Computed values

compound & space group & system & functional & remark & result \\
\hline
Sr3Pd7Al2 & R-3m, no. 166 & - & DFT (LDA) & doubtful: it includes the strain energy of another functional's geometry & E_f -0.8 eV per atom \\
Sr3In2P4 & Pnnm, no. 58 & - & r²SCAN-L & - & theoretical bandgap 0.9 eV \\
Fe3Ga & - & thin (10-10)-oriented layer, thickness of about 13 Å, with substitution of the outermost Fe by Ti & BEEF-vdW & doubtful & electron work function 4.4 eV \\
Nb3WMo2 & - & thin (001)-oriented layer, slab thickness ca. 14 Å, Miller indices {110} referred to the underlying cubic lattice & DFT-r2SCAN & - & electron work function 4.6 eV \\
PuPd2 & Fd-3m, no. 227 & - & DFT-PBEsol & - & net magnetic moment μ 1.8 μB/atom \\
CoPTe (010) & P21/c, no. 14 & d_slab = 11.5 Å & mBEEF & doubtful: it includes the strain energy of another functional's geometry & γ_surf 1.0 J/m2 \\
Ba3Al2Ge2 & Immm, no. 71 & - & DFT-HSE06 & - & theoretical bandgap 0.0 eV \\
MoOICl3 & P1, no. 1 & - & rev-vdW-DF2 & - & volumetric mass density 3.834 g/cm^3; nearest-neighbor distance averaged over all atoms 2.187 Å; a 3.881 Å; b-axis lattice constant 6.367 Å; lattice constant c 6.581 Å; avg. NN distance (Cl) 2.315 Å \\
Ni3Al (100) & Pmmn, no. 59 & d_slab = 8.1 Å & r²SCAN+rVV10 & - & density of states within about 0.2 eV of the Fermi energy 1.328 states/eV per atom \\
RbTlS & P3m1, no. 156 & - & TASK & - & theoretical minimum direct energy gap 3.040 eV \\
HfWO4 & I41md, no. 109 & - & DFT-r2SCAN & - & a 6.833 Å; lattice constant c 6.095 Å; volumetric mass density 9.952 g/cm^3; nearest-neighbor distance averaged over all atoms 1.994 Å; smallest interatomic separation 1.940 Å \\
HfRhPtZn & I-4m2, no. 119 & point defect Ni_Pt, on 1 of 8 sublattice sites & r²SCAN+rVV10 & - & substitution energy E_sub 1.4 eV \\